Simulation summary

At the PBEsol level, diffusion of the substitutional Cl–V_Al complex along the [1-10]-axis Σ3 (112) symmetric tilt grain boundary of IrAl (CsCl type) (remark: not checked against measurements) shows an E_segr vs the same defect in bulk IrAl (<0 = bound) of -0.29 eV.